Crystal; System; Functional; Remark; Result
MoCl5 adsorbed on the clean RuO2(110) surface; coverage 0.85 per nm², reacted: split into MoCl3 (on O and Ru) and 2 × Cl (on Ru), 2 Mo-Cl bonds opened; r²SCAN+rVV10; "this method missed its lab check; the slab's magnetism is unchecked; the slab's magnetism is probably much exaggerated; other products may be lower"; reactive adsorption energy from the gas (negative if exothermic) -4.17 eV
TiN (100), bare; "reaction Ru(C6H6)(chd) → Ru(chd)* + C6H6* (Ru(C6H6)(chd) = (benzene)(1,3-cyclohexadiene)ruthenium) at a full inhibitor layer of aniline (bound by aniline → C6H6N* + ½ H2; 4.5 per nm²), lateral cell area 1.78 nm², under 10 Pa of gas"; transition-state theory on r²SCAN+rVV10; "not checked against measurements; a structure isn't fully relaxed; from a constrained structure, not a true saddle; with estimated vibrations"; "log10 of the prefactor of the reaction from the adsorbed state in s⁻¹ (250 °C) 13.0; log10 of the rate constant of the reaction from the adsorbed state in s⁻¹ (250 °C) -50.3"